DFT results

Crystal & Space group & System & Method & Remark & Result & measured \\
\hline
monoclinic tungsten(VI) oxide & P2_1/c & substitutional Co impurity at the W site (site 1 of 2), 1/8 substitution & r2SCAN & - & calculated maximum gap around the Fermi energy 0.840 eV; calculated energy gap between occupied and unoccupied states 0.840 eV & undoped WO3 (P21/c): band gap = 2.7 eV (indirect) \\
brownmillerite In2Sr2O5 & Ima2 & - & HSE06 & - & calculated maximum gap around the Fermi energy 2.293 eV; calculated energy gap between occupied and unoccupied states 2.293 eV & - \\
InBi3Sn2Se8 & C2/m & substitutional S impurity at the Se site (next to 3 Bi), S doping level: 12.5% & r²SCAN+rVV10 & - & calculated maximum gap around the Fermi energy 0.480 eV; calculated energy gap between occupied and unoccupied states 0.480 eV & - \\
KAgRuF6 & P312 & neutral H interstitial, 27-atom cell & HSE06 & doubtful & calculated maximum gap around the Fermi energy 1.087 eV & - \\